[DFT (PBEsol)] wurtzite Al0.67Sc0.33N with B on 8.33% of the cation sites, (0001) film at -2% biaxial strain, one quasi-random Al28Sc16B4N48 cell, uniform polarization reversal through the layered hexagonal structure: spontaneous polarization P_s (half the switched charge along c) = 110.1 μC/cm2